Calculated properties

molybdenum (110) (clean starting surface, added fluorine coverage 4.8 nm⁻²), recoil ejection of F from the surface, kick along the outward normal to the F atom, which has 3 F-Mo bonds to the surface and is outermost, 0.84 nm² cell at 0 K, one trajectory after a recoil of 5.613 eV / r²SCAN molecular dynamics (remark: the fragment may still share charge with the slab where its flight was stopped) / normal component of the F kinetic energy after 7.32 fs 4.77 eV / normal component of the F kinetic energy after 15.6 fs 3.43 eV / normal component of the F kinetic energy after 23.72 fs 2.49 eV / normal component of the F kinetic energy after 35.4 fs 1.68 eV / normal component of the F kinetic energy after 49.33 fs 1.28 eV / normal component of the F kinetic energy after 62.14 fs 1.14 eV